Relaxed structures from a DFT study of these cases:
- a layer of atomic F on the Ru(10-10) surface; 10.1 F atoms/nm²
- subsurface interstitial F under the Ru(10-10) surface

They can include metastable forms, forms that only their symmetry keeps from distorting, and reference structures, such as a clean host or a free molecule. Many lattices were held, and may come from another functional. Learned potentials proposed many of the starting structures, and made any amorphous part.

A slab (7 F and 60 Ru atoms), relaxed in rev-vdW-DF2 with the first 18 atoms held:
67
Lattice="8.127 0 0 0 8.5463 0 0 0 23.7" pbc="T T F"
Ru 1.355 1.068 5.5
Ru 4.064 1.068 5.5
Ru 6.772 1.068 5.5
Ru 1.355 5.341 5.5
Ru 4.064 5.341 5.5
Ru 6.772 5.341 5.5
Ru 0 3.205 6.282
Ru 2.709 3.205 6.282
Ru 5.418 3.205 6.282
Ru 0 7.478 6.282
Ru 2.709 7.478 6.282
Ru 5.418 7.478 6.282
Ru 0 1.068 7.846
Ru 2.709 1.068 7.846
Ru 5.418 1.068 7.846
Ru 0 5.341 7.846
Ru 2.709 5.341 7.846
Ru 5.418 5.341 7.846
Ru 1.354 3.205 8.606
Ru 4.061 3.205 8.605
Ru 6.774 3.205 8.604
Ru 1.354 7.478 8.607
Ru 4.062 7.478 8.603
Ru 6.774 7.478 8.603
Ru 1.354 1.071 10.178
Ru 4.066 1.07 10.175
Ru 6.769 1.069 10.176
Ru 1.354 5.339 10.178
Ru 4.067 5.34 10.175
Ru 6.769 5.34 10.176
Ru 5.418 3.204 10.949
Ru 0.004 3.204 10.958
Ru 2.705 3.205 10.957
Ru 2.712 7.478 10.954
Ru 5.418 7.478 10.953
Ru 8.124 7.478 10.954
Ru 5.418 1.063 12.542
Ru 5.418 5.345 12.543
Ru 0.008 1.069 12.555
Ru 2.701 1.07 12.554
Ru 0.007 5.339 12.554
Ru 2.701 5.34 12.555
Ru 1.354 3.204 13.346
Ru 4.062 3.204 13.31
Ru 6.774 3.204 13.31
Ru 1.355 7.478 13.309
Ru 4.056 7.479 13.316
Ru 6.78 7.477 13.317
Ru 1.353 1.066 14.827
Ru 4.082 1.063 14.817
Ru 6.755 1.06 14.817
Ru 1.356 5.343 14.827
Ru 4.08 5.349 14.818
Ru 6.753 5.346 14.818
Ru 2.77 7.482 15.641
Ru 8.066 7.473 15.64
Ru 2.795 3.203 15.655
Ru 5.418 3.205 15.661
Ru 8.041 3.208 15.655
Ru 5.418 7.477 15.666
F 1.382 0.314 16.815
F 1.329 6.096 16.815
F 1.355 3.206 17.139
F 4.079 3.193 17.268
F 6.757 3.202 17.268
F 4.043 7.445 17.27
F 6.794 7.515 17.27

A slab (7 F and 60 Ru atoms), relaxed in rev-vdW-DF2 with the first 18 atoms held:
67
Lattice="8.127 0 0 0 8.5463 0 0 0 23.7" pbc="T T F"
Ru 1.355 1.068 5.5
Ru 4.064 1.068 5.5
Ru 6.772 1.068 5.5
Ru 1.355 5.341 5.5
Ru 4.064 5.341 5.5
Ru 6.772 5.341 5.5
Ru 0 3.205 6.282
Ru 2.709 3.205 6.282
Ru 5.418 3.205 6.282
Ru 0 7.478 6.282
Ru 2.709 7.478 6.282
Ru 5.418 7.478 6.282
Ru 0 1.068 7.846
Ru 2.709 1.068 7.846
Ru 5.418 1.068 7.846
Ru 0 5.341 7.846
Ru 2.709 5.341 7.846
Ru 5.418 5.341 7.846
Ru 1.356 3.205 8.603
Ru 4.063 3.205 8.607
Ru 6.771 3.204 8.603
Ru 1.356 7.478 8.605
Ru 4.063 7.478 8.605
Ru 6.77 7.478 8.604
Ru 1.357 1.066 10.179
Ru 4.061 1.066 10.179
Ru 6.778 1.067 10.174
Ru 1.351 5.341 10.175
Ru 4.065 5.342 10.178
Ru 6.774 5.343 10.177
Ru 0.001 7.478 10.949
Ru 0.003 3.204 10.951
Ru 2.707 3.205 10.957
Ru 5.419 3.203 10.953
Ru 2.71 7.475 10.958
Ru 5.414 7.482 10.959
Ru 2.71 1.063 12.549
Ru 8.126 1.072 12.547
Ru 0.005 5.336 12.538
Ru 5.407 5.349 12.546
Ru 5.408 1.067 12.561
Ru 2.715 5.339 12.561
Ru 1.361 3.201 13.324
Ru 4.063 3.2 13.318
Ru 6.765 3.215 13.306
Ru 1.353 7.477 13.31
Ru 4.061 7.475 13.344
Ru 6.766 7.481 13.306
Ru 1.317 1.064 14.807
Ru 6.767 1.085 14.81
Ru 1.348 5.324 14.815
Ru 4.053 5.351 14.827
Ru 6.803 5.365 14.813
Ru 4.062 1.062 14.857
Ru 5.483 3.24 15.587
Ru 2.713 3.15 15.651
Ru 8.068 3.222 15.672
Ru 5.484 7.445 15.661
Ru 2.621 7.478 15.664
Ru 8.12 7.476 15.659
F 3.529 1.612 16.847
F 4.181 4.494 16.833
F 6.704 2.79 17.228
F 1.327 3.541 17.196
F 4.055 7.359 17.154
F 6.776 7.463 17.267
F 1.326 7.636 17.263

A slab (7 F and 60 Ru atoms), relaxed in rev-vdW-DF2 with the first 18 atoms held:
67
Lattice="8.127 0 0 0 8.5463 0 0 0 23.7" pbc="T T F"
Ru 1.355 1.068 5.5
Ru 4.064 1.068 5.5
Ru 6.772 1.068 5.5
Ru 1.355 5.341 5.5
Ru 4.064 5.341 5.5
Ru 6.772 5.341 5.5
Ru 0 3.205 6.282
Ru 2.709 3.205 6.282
Ru 5.418 3.205 6.282
Ru 0 7.478 6.282
Ru 2.709 7.478 6.282
Ru 5.418 7.478 6.282
Ru 0 1.068 7.846
Ru 2.709 1.068 7.846
Ru 5.418 1.068 7.846
Ru 0 5.341 7.846
Ru 2.709 5.341 7.846
Ru 5.418 5.341 7.846
Ru 1.353 3.204 8.601
Ru 4.061 3.204 8.602
Ru 6.775 3.206 8.603
Ru 1.352 7.478 8.604
Ru 4.064 7.477 8.601
Ru 6.775 7.476 8.601
Ru 1.355 1.069 10.178
Ru 4.064 1.069 10.178
Ru 6.769 1.067 10.173
Ru 1.356 5.34 10.177
Ru 4.063 5.342 10.17
Ru 6.775 5.339 10.18
Ru 5.415 3.207 10.944
Ru 0.005 3.203 10.954
Ru 2.703 3.209 10.966
Ru 2.71 7.477 10.951
Ru 5.422 7.474 10.951
Ru 8.123 7.474 10.955
Ru 2.698 1.079 12.547
Ru 5.422 1.054 12.531
Ru 5.419 5.348 12.549
Ru 0.004 1.06 12.554
Ru 2.699 5.335 12.556
Ru 8.124 5.337 12.56
Ru 1.341 3.205 13.349
Ru 4.064 3.208 13.306
Ru 6.772 3.203 13.292
Ru 1.352 7.478 13.313
Ru 4.059 7.491 13.303
Ru 6.78 7.462 13.335
Ru 1.344 1.081 14.832
Ru 4.093 1.09 14.806
Ru 6.766 1.06 14.812
Ru 6.744 5.333 14.833
Ru 4.034 5.362 14.804
Ru 1.376 5.34 14.855
Ru 8.043 3.141 15.64
Ru 5.403 3.158 15.591
Ru 2.774 7.503 15.579
Ru 2.789 3.172 15.687
Ru 0.03 7.441 15.652
Ru 5.338 7.483 15.67
F 1.443 0.225 16.833
F 6.713 4.465 16.839
F 0.903 5.911 16.835
F 1.308 3.089 17.172
F 6.747 7.719 17.186
F 4.15 3.02 17.273
F 3.989 7.185 17.257

A slab (7 F and 60 Ru atoms), relaxed in rev-vdW-DF2 with the first 18 atoms held:
67
Lattice="8.127 0 0 0 8.5463 0 0 0 23.7" pbc="T T F"
Ru 1.355 1.068 5.5
Ru 4.064 1.068 5.5
Ru 6.772 1.068 5.5
Ru 1.355 5.341 5.5
Ru 4.064 5.341 5.5
Ru 6.772 5.341 5.5
Ru 0 3.205 6.282
Ru 2.709 3.205 6.282
Ru 5.418 3.205 6.282
Ru 0 7.478 6.282
Ru 2.709 7.478 6.282
Ru 5.418 7.478 6.282
Ru 0 1.068 7.846
Ru 2.709 1.068 7.846
Ru 5.418 1.068 7.846
Ru 0 5.341 7.846
Ru 2.709 5.341 7.846
Ru 5.418 5.341 7.846
Ru 1.356 3.202 8.602
Ru 4.062 3.204 8.601
Ru 6.772 3.206 8.601
Ru 1.354 7.478 8.601
Ru 4.064 7.477 8.601
Ru 6.771 7.476 8.598
Ru 1.354 1.067 10.178
Ru 4.07 1.068 10.175
Ru 6.771 1.067 10.171
Ru 1.362 5.338 10.174
Ru 4.062 5.34 10.178
Ru 6.774 5.34 10.176
Ru 0.004 3.204 10.945
Ru 8.125 7.473 10.949
Ru 2.715 3.198 10.964
Ru 5.41 3.21 10.954
Ru 2.713 7.48 10.951
Ru 5.421 7.475 10.964
Ru 0.001 1.057 12.533
Ru 5.405 1.068 12.545
Ru 2.711 5.329 12.543
Ru 8.122 5.342 12.55
Ru 2.718 1.071 12.563
Ru 5.403 5.344 12.565
Ru 1.347 3.188 13.312
Ru 6.763 3.219 13.285
Ru 1.36 7.478 13.287
Ru 4.061 7.48 13.319
Ru 6.773 7.473 13.322
Ru 4.064 3.208 13.351
Ru 1.35 1.019 14.837
Ru 4.071 1.092 14.833
Ru 6.766 1.119 14.803
Ru 1.332 5.353 14.792
Ru 6.764 5.344 14.858
Ru 4.035 5.359 14.857
Ru 0.012 3.14 15.537
Ru 2.68 7.401 15.618
Ru 5.505 7.536 15.623
Ru 8.11 7.455 15.616
Ru 2.587 3.222 15.676
Ru 5.506 3.157 15.658
F 4.143 0.184 16.83
F 1.291 0.147 16.874
F 6.35 4.644 16.86
F 3.516 5.908 16.862
F 4.076 3.023 17.148
F 6.816 7.3 17.245
F 1.185 3.215 17.256

A slab (7 F and 60 Ru atoms), relaxed in rev-vdW-DF2 with the first 18 atoms held:
67
Lattice="8.127 0 0 0 8.5463 0 0 0 23.7" pbc="T T F"
Ru 1.355 1.068 5.5
Ru 4.064 1.068 5.5
Ru 6.772 1.068 5.5
Ru 1.355 5.341 5.5
Ru 4.064 5.341 5.5
Ru 6.772 5.341 5.5
Ru 0 3.205 6.282
Ru 2.709 3.205 6.282
Ru 5.418 3.205 6.282
Ru 0 7.478 6.282
Ru 2.709 7.478 6.282
Ru 5.418 7.478 6.282
Ru 0 1.068 7.846
Ru 2.709 1.068 7.846
Ru 5.418 1.068 7.846
Ru 0 5.341 7.846
Ru 2.709 5.341 7.846
Ru 5.418 5.341 7.846
Ru 1.356 3.206 8.604
Ru 4.065 3.207 8.603
Ru 6.774 3.205 8.6
Ru 1.354 7.478 8.604
Ru 4.065 7.476 8.6
Ru 6.772 7.479 8.6
Ru 1.357 1.067 10.181
Ru 4.064 1.069 10.178
Ru 6.768 1.071 10.176
Ru 1.341 5.342 10.189
Ru 4.076 5.343 10.19
Ru 6.771 5.339 10.176
Ru 0.005 3.199 10.948
Ru 5.425 3.202 10.946
Ru 2.707 7.484 10.941
Ru 8.119 7.479 10.944
Ru 2.71 3.198 10.955
Ru 5.42 7.485 10.954
Ru 2.713 1.075 12.548
Ru 0.012 5.339 12.53
Ru 2.735 5.336 12.524
Ru 5.414 5.35 12.543
Ru 5.431 1.062 12.559
Ru 8.126 1.07 12.567
Ru 1.352 3.192 13.309
Ru 4.08 3.209 13.303
Ru 6.771 7.437 13.343
Ru 1.349 7.484 13.301
Ru 4.057 7.487 13.306
Ru 6.793 3.258 13.356
Ru 4.114 1.079 14.845
Ru 6.768 1.102 14.812
Ru 1.332 5.334 14.828
Ru 3.974 5.353 14.782
Ru 1.363 1.046 14.868
Ru 5.432 3.193 15.524
Ru 8.069 7.439 15.491
Ru 0.015 3.184 15.561
Ru 2.658 7.456 15.623
Ru 5.411 7.532 15.609
Ru 2.765 3.175 15.708
F 6.042 5.182 16.431
Ru 8.037 5.349 16.831
F 1.954 0.376 16.876
F 4.014 7.046 17.142
F 1.369 2.916 17.226
F 4.166 3.248 17.24
F 6.825 7.791 17.187
F 1.154 5.572 18.197

A slab (7 F and 60 Ru atoms), relaxed in rev-vdW-DF2 with the first 18 atoms held:
67
Lattice="8.127 0 0 0 8.5463 0 0 0 23.7" pbc="T T F"
Ru 1.355 1.068 5.5
Ru 4.064 1.068 5.5
Ru 6.772 1.068 5.5
Ru 1.355 5.341 5.5
Ru 4.064 5.341 5.5
Ru 6.772 5.341 5.5
Ru 0 3.205 6.282
Ru 2.709 3.205 6.282
Ru 5.418 3.205 6.282
Ru 0 7.478 6.282
Ru 2.709 7.478 6.282
Ru 5.418 7.478 6.282
Ru 0 1.068 7.846
Ru 2.709 1.068 7.846
Ru 5.418 1.068 7.846
Ru 0 5.341 7.846
Ru 2.709 5.341 7.846
Ru 5.418 5.341 7.846
Ru 1.354 3.201 8.585
Ru 4.069 3.204 8.613
Ru 6.768 3.206 8.612
Ru 1.354 7.494 8.614
Ru 4.067 7.479 8.599
Ru 6.767 7.478 8.6
Ru 1.359 5.387 10.14
Ru 4.08 1.034 10.19
Ru 6.756 1.034 10.188
Ru 1.35 1.069 10.202
Ru 4.073 5.365 10.182
Ru 6.758 5.362 10.181
Ru 2.877 3.153 10.867
Ru 7.962 3.159 10.868
Ru 5.419 3.206 10.969
Ru 2.715 7.493 10.971
Ru 5.418 7.478 11.01
Ru 8.12 7.484 10.967
F 1.362 3.688 12.105
Ru 8.124 1.042 12.601
Ru 2.703 1.067 12.62
Ru 5.403 1.055 12.603
Ru 5.426 5.322 12.596
Ru 8.042 5.449 12.589
Ru 2.794 5.458 12.584
Ru 4.04 3.191 13.409
Ru 6.811 3.177 13.41
Ru 1.353 7.457 13.353
Ru 4.068 7.488 13.375
Ru 6.766 7.482 13.372
Ru 1.367 2.971 13.934
Ru 1.342 5.334 14.834
Ru 6.771 5.325 14.846
Ru 4.069 1.044 14.885
Ru 6.746 1.031 14.92
Ru 4.051 5.342 14.865
Ru 1.34 0.833 14.996
Ru 5.419 3.151 15.691
Ru 2.729 7.373 15.734
Ru 8.087 7.35 15.724
Ru 5.441 7.466 15.75
Ru 7.96 3.046 15.89
Ru 2.869 3.372 15.879
F 1.384 0.106 17.008
F 6.632 4.028 17.203
F 4.171 2.528 17.296
F 1.343 3.239 17.318
F 6.827 7.08 17.324
F 4.036 7.403 17.332

A slab (7 F and 60 Ru atoms), relaxed in rev-vdW-DF2 with the first 18 atoms held:
67
Lattice="8.127 0 0 0 8.5463 0 0 0 23.7" pbc="T T F"
Ru 1.355 1.068 5.5
Ru 4.064 1.068 5.5
Ru 6.772 1.068 5.5
Ru 1.355 5.341 5.5
Ru 4.064 5.341 5.5
Ru 6.772 5.341 5.5
Ru 0 3.205 6.282
Ru 2.709 3.205 6.282
Ru 5.418 3.205 6.282
Ru 0 7.478 6.282
Ru 2.709 7.478 6.282
Ru 5.418 7.478 6.282
Ru 0 1.068 7.846
Ru 2.709 1.068 7.846
Ru 5.418 1.068 7.846
Ru 0 5.341 7.846
Ru 2.709 5.341 7.846
Ru 5.418 5.341 7.846
Ru 1.355 3.202 8.616
Ru 4.057 3.206 8.598
Ru 6.782 3.209 8.601
Ru 1.353 7.487 8.614
Ru 4.041 7.481 8.591
Ru 6.796 7.48 8.591
Ru 1.355 1.068 10.207
Ru 4.077 1.096 10.192
Ru 6.762 1.097 10.191
Ru 1.359 5.346 10.205
Ru 4.018 5.324 10.164
Ru 6.82 5.324 10.168
Ru 5.418 7.359 10.707
Ru 5.418 3.3 10.906
Ru 0.013 3.206 10.982
Ru 2.7 3.205 10.992
Ru 2.731 7.491 11.01
Ru 8.107 7.49 11.017
Ru 0.003 1.095 12.603
Ru 2.705 1.098 12.606
Ru 5.412 1.485 12.553
Ru 0.029 5.317 12.573
Ru 2.686 5.312 12.567
Ru 5.423 5.369 12.623
F 5.45 8.079 12.555
Ru 1.359 7.494 13.318
Ru 1.347 3.214 13.376
Ru 4.002 3.297 13.4
Ru 6.831 3.299 13.393
Ru 3.854 7.385 13.559
Ru 7 7.359 13.613
Ru 4.102 1.114 14.839
Ru 6.749 1.106 14.822
Ru 1.361 1.064 14.891
Ru 1.393 5.326 14.915
Ru 4.046 5.312 14.954
Ru 6.792 5.289 14.99
Ru 8.115 3.131 15.704
Ru 5.401 3.194 15.702
Ru 5.38 7.539 15.738
Ru 2.74 3.168 15.771
Ru 0.126 7.353 15.792
Ru 2.685 7.378 15.779
F 1.382 0.098 17.005
F 6.85 4.418 16.983
F 1.296 2.956 17.304
F 6.871 7.393 17.287
F 4.121 3.07 17.352
F 3.964 7.335 17.36

A slab (7 F and 60 Ru atoms), relaxed in rev-vdW-DF2 with the first 18 atoms held:
67
Lattice="8.127 0 0 0 8.5463 0 0 0 23.7" pbc="T T F"
Ru 1.355 1.068 5.5
Ru 4.064 1.068 5.5
Ru 6.772 1.068 5.5
Ru 1.355 5.341 5.5
Ru 4.064 5.341 5.5
Ru 6.772 5.341 5.5
Ru 0 3.205 6.282
Ru 2.709 3.205 6.282
Ru 5.418 3.205 6.282
Ru 0 7.478 6.282
Ru 2.709 7.478 6.282
Ru 5.418 7.478 6.282
Ru 0 1.068 7.846
Ru 2.709 1.068 7.846
Ru 5.418 1.068 7.846
Ru 0 5.341 7.846
Ru 2.709 5.341 7.846
Ru 5.418 5.341 7.846
Ru 1.354 3.186 8.633
Ru 4.062 3.198 8.634
Ru 6.775 3.188 8.636
Ru 1.359 7.494 8.563
Ru 4.066 7.494 8.627
Ru 6.768 7.492 8.556
Ru 1.552 5.476 10.086
Ru 6.574 5.478 10.088
Ru 1.421 0.963 10.166
Ru 6.707 0.961 10.165
Ru 4.068 1.068 10.21
Ru 4.059 5.33 10.242
Ru 0.003 2.751 11.005
Ru 2.701 3.178 10.992
Ru 5.42 3.183 10.977
F 0.001 4.686 11.046
Ru 2.749 7.502 11.032
Ru 5.382 7.497 11.049
Ru 8.125 7.464 11.026
Ru 2.708 1.079 12.619
Ru 5.418 1.059 12.603
Ru 2.678 5.321 12.592
Ru 5.444 5.343 12.606
Ru 8.124 0.978 12.707
Ru 8.12 5.446 12.895
Ru 1.331 3.179 13.42
Ru 4.067 3.231 13.369
Ru 6.785 3.205 13.385
Ru 1.386 7.505 13.425
Ru 4.061 7.499 13.392
Ru 6.741 7.487 13.465
Ru 1.371 1.074 14.945
Ru 4.092 1.104 14.878
Ru 6.735 1.089 14.914
Ru 1.402 5.375 14.95
Ru 4.03 5.37 14.897
Ru 6.751 5.375 14.981
Ru 8.077 3.138 15.708
Ru 5.396 3.153 15.669
Ru 2.745 7.437 15.7
Ru 2.775 3.2 15.765
Ru 0.056 7.459 15.761
Ru 5.333 7.465 15.804
F 1.325 0.231 16.958
F 6.747 4.42 16.952
F 4.145 3.08 17.348
F 1.317 3.194 17.28
F 6.81 7.429 17.31
F 3.977 7.439 17.401

A slab (7 F and 60 Ru atoms), relaxed in rev-vdW-DF2 with the first 18 atoms held:
67
Lattice="8.127 0 0 0 8.5463 0 0 0 23.7" pbc="T T F"
Ru 1.355 1.068 5.5
Ru 4.064 1.068 5.5
Ru 6.772 1.068 5.5
Ru 1.355 5.341 5.5
Ru 4.064 5.341 5.5
Ru 6.772 5.341 5.5
Ru 0 3.205 6.282
Ru 2.709 3.205 6.282
Ru 5.418 3.205 6.282
Ru 0 7.478 6.282
Ru 2.709 7.478 6.282
Ru 5.418 7.478 6.282
Ru 0 1.068 7.846
Ru 2.709 1.068 7.846
Ru 5.418 1.068 7.846
Ru 0 5.341 7.846
Ru 2.709 5.341 7.846
Ru 5.418 5.341 7.846
Ru 1.35 3.205 8.602
Ru 4.062 3.218 8.61
Ru 6.778 3.208 8.601
Ru 1.346 7.479 8.614
Ru 4.063 7.474 8.584
Ru 6.78 7.476 8.614
Ru 4.069 1.112 10.135
Ru 1.343 1.09 10.184
Ru 6.782 1.093 10.178
Ru 1.347 5.304 10.193
Ru 4.059 5.344 10.198
Ru 6.786 5.306 10.193
Ru 2.547 7.435 10.863
Ru 5.586 7.429 10.866
Ru 0.001 3.203 10.996
Ru 2.707 3.208 10.975
Ru 5.417 3.219 10.968
Ru 0.001 7.476 10.971
F 4.07 7.971 12.104
Ru 0.005 1.047 12.598
Ru 2.618 1.178 12.607
Ru 5.5 1.179 12.586
Ru 2.704 5.305 12.602
Ru 5.414 5.343 12.617
Ru 8.12 5.339 12.605
Ru 1.333 3.202 13.383
Ru 4.063 3.174 13.356
Ru 6.78 3.219 13.354
Ru 6.755 7.447 13.419
Ru 1.399 7.455 13.389
Ru 4.079 7.253 13.93
Ru 4.047 1.07 14.846
Ru 1.35 1.042 14.882
Ru 6.743 1.075 14.86
Ru 1.372 5.327 14.91
Ru 6.75 5.311 14.922
Ru 4.033 5.102 14.971
Ru 8.125 3.172 15.66
Ru 0 7.425 15.668
Ru 2.618 3.13 15.798
Ru 5.48 3.094 15.752
Ru 2.573 7.317 15.892
Ru 5.586 7.626 15.888
F 1.347 0.108 16.995
F 6.754 4.379 16.965
F 1.232 2.919 17.335
F 4.104 3.016 17.307
F 4.055 7.532 17.34
F 6.991 7.138 17.39

A slab (7 F and 60 Ru atoms), relaxed in rev-vdW-DF2 with the first 18 atoms held:
67
Lattice="8.127 0 0 0 8.5463 0 0 0 23.7" pbc="T T F"
Ru 1.355 1.068 5.5
Ru 4.064 1.068 5.5
Ru 6.772 1.068 5.5
Ru 1.355 5.341 5.5
Ru 4.064 5.341 5.5
Ru 6.772 5.341 5.5
Ru 0 3.205 6.282
Ru 2.709 3.205 6.282
Ru 5.418 3.205 6.282
Ru 0 7.478 6.282
Ru 2.709 7.478 6.282
Ru 5.418 7.478 6.282
Ru 0 1.068 7.846
Ru 2.709 1.068 7.846
Ru 5.418 1.068 7.846
Ru 0 5.341 7.846
Ru 2.709 5.341 7.846
Ru 5.418 5.341 7.846
Ru 1.355 3.19 8.61
Ru 4.067 3.203 8.602
Ru 6.766 3.205 8.602
Ru 1.353 7.48 8.584
Ru 4.073 7.478 8.613
Ru 6.766 7.475 8.613
Ru 1.357 5.296 10.134
Ru 1.35 1.068 10.198
Ru 4.075 1.102 10.193
Ru 6.761 1.105 10.19
Ru 4.067 5.315 10.184
Ru 6.757 5.316 10.186
Ru 2.871 7.529 10.858
Ru 7.958 7.523 10.866
Ru 0 3.202 10.967
Ru 2.71 3.193 10.98
Ru 5.413 3.205 10.998
Ru 5.417 7.474 10.97
F 1.356 6.976 12.096
Ru 2.711 1.083 12.611
Ru 5.412 1.065 12.603
Ru 8.126 1.07 12.595
Ru 2.794 5.22 12.603
Ru 8.038 5.233 12.609
Ru 5.423 5.357 12.601
Ru 1.346 3.241 13.361
Ru 4.079 3.183 13.387
Ru 6.755 3.196 13.359
Ru 4.033 7.503 13.376
Ru 6.797 7.49 13.42
Ru 1.365 7.713 13.916
Ru 4.047 1.071 14.928
Ru 6.817 1.11 14.913
Ru 1.352 5.368 14.862
Ru 4.033 5.372 14.863
Ru 6.758 5.359 14.891
Ru 1.364 1.326 14.951
Ru 5.418 3.149 15.659
Ru 8.036 3.221 15.747
Ru 5.426 7.492 15.675
Ru 2.78 3.291 15.796
Ru 2.847 7.329 15.876
Ru 7.977 7.499 15.886
F 6.7 4.468 16.939
F 4.054 0.158 17.009
F 4.146 3.117 17.342
F 1.288 3.285 17.303
F 1.363 7.431 17.343
F 6.51 7.211 17.412

A slab (7 F and 60 Ru atoms), relaxed in rev-vdW-DF2 with the first 18 atoms held:
67
Lattice="8.127 0 0 0 8.5463 0 0 0 23.7" pbc="T T F"
Ru 1.355 1.068 5.5
Ru 4.064 1.068 5.5
Ru 6.772 1.068 5.5
Ru 1.355 5.341 5.5
Ru 4.064 5.341 5.5
Ru 6.772 5.341 5.5
Ru 0 3.205 6.282
Ru 2.709 3.205 6.282
Ru 5.418 3.205 6.282
Ru 0 7.478 6.282
Ru 2.709 7.478 6.282
Ru 5.418 7.478 6.282
Ru 0 1.068 7.846
Ru 2.709 1.068 7.846
Ru 5.418 1.068 7.846
Ru 0 5.341 7.846
Ru 2.709 5.341 7.846
Ru 5.418 5.341 7.846
Ru 1.354 3.204 8.604
Ru 4.062 3.204 8.601
Ru 6.774 3.206 8.602
Ru 1.353 7.478 8.604
Ru 4.063 7.479 8.603
Ru 6.775 7.476 8.603
Ru 1.354 1.066 10.179
Ru 4.065 1.067 10.176
Ru 6.772 1.065 10.176
Ru 1.361 5.344 10.177
Ru 4.058 5.343 10.175
Ru 6.768 5.342 10.176
Ru 0.002 3.208 10.95
Ru 5.413 3.207 10.948
Ru 2.71 3.204 10.964
Ru 0.004 7.472 10.958
Ru 2.707 7.479 10.959
Ru 5.418 7.474 10.95
Ru 0.008 1.058 12.541
Ru 5.413 1.067 12.534
Ru 2.706 5.34 12.55
Ru 2.701 1.067 12.56
Ru 0.011 5.344 12.567
Ru 5.422 5.339 12.552
Ru 1.346 3.208 13.316
Ru 4.062 3.209 13.319
Ru 6.781 3.199 13.287
Ru 1.353 7.486 13.342
Ru 4.065 7.484 13.307
Ru 6.778 7.462 13.318
Ru 1.361 1.064 14.838
Ru 4.07 1.089 14.811
Ru 6.746 1.058 14.809
Ru 6.774 5.312 14.836
Ru 4.078 5.357 14.807
Ru 1.378 5.357 14.851
Ru 5.451 3.143 15.627
Ru 8.068 3.125 15.574
Ru 2.723 3.254 15.665
Ru 2.806 7.475 15.671
Ru 5.417 7.482 15.652
Ru 8.062 7.521 15.657
F 1.823 4.777 16.842
F 1.252 1.948 16.868
F 6.864 4.396 16.878
F 4.146 2.944 17.228
F 6.768 7.31 17.246
F 1.362 7.596 17.153
F 4.093 7.621 17.275

A slab (7 F and 60 Ru atoms), relaxed in rev-vdW-DF2 with the first 18 atoms held:
67
Lattice="8.127 0 0 0 8.5463 0 0 0 23.7" pbc="T T F"
Ru 1.355 1.068 5.5
Ru 4.064 1.068 5.5
Ru 6.772 1.068 5.5
Ru 1.355 5.341 5.5
Ru 4.064 5.341 5.5
Ru 6.772 5.341 5.5
Ru 0 3.205 6.282
Ru 2.709 3.205 6.282
Ru 5.418 3.205 6.282
Ru 0 7.478 6.282
Ru 2.709 7.478 6.282
Ru 5.418 7.478 6.282
Ru 0 1.068 7.846
Ru 2.709 1.068 7.846
Ru 5.418 1.068 7.846
Ru 0 5.341 7.846
Ru 2.709 5.341 7.846
Ru 5.418 5.341 7.846
Ru 1.357 3.202 8.601
Ru 4.062 3.204 8.599
Ru 6.772 3.207 8.602
Ru 1.354 7.478 8.601
Ru 4.065 7.477 8.602
Ru 6.771 7.476 8.599
Ru 1.352 1.068 10.177
Ru 4.069 1.07 10.177
Ru 6.767 1.067 10.173
Ru 1.358 5.339 10.172
Ru 4.061 5.339 10.176
Ru 6.772 5.34 10.178
Ru 0.001 3.202 10.944
Ru 2.713 7.48 10.948
Ru 8.121 7.475 10.95
Ru 2.715 3.198 10.966
Ru 5.412 3.208 10.954
Ru 5.42 7.476 10.966
Ru 0 1.055 12.544
Ru 5.415 1.064 12.546
Ru 2.719 5.328 12.541
Ru 8.12 5.341 12.544
Ru 2.721 1.072 12.563
Ru 5.408 5.344 12.565
Ru 1.353 3.189 13.311
Ru 4.066 3.21 13.347
Ru 6.769 3.217 13.291
Ru 1.36 7.481 13.28
Ru 4.061 7.489 13.312
Ru 6.772 7.472 13.339
Ru 1.35 1.026 14.834
Ru 6.771 1.101 14.803
Ru 1.349 5.345 14.798
Ru 4.044 5.351 14.832
Ru 4.085 1.095 14.855
Ru 6.777 5.353 14.854
Ru 0.024 3.147 15.546
Ru 0.056 7.417 15.636
Ru 2.652 7.401 15.578
Ru 2.604 3.227 15.671
Ru 5.52 3.161 15.661
Ru 5.406 7.523 15.67
F 1.451 0.131 16.886
F 4.477 0.469 16.852
F 6.465 4.62 16.853
F 3.958 6.186 16.863
F 4.076 3.198 17.153
F 6.863 7.347 17.215
F 1.221 3.148 17.258
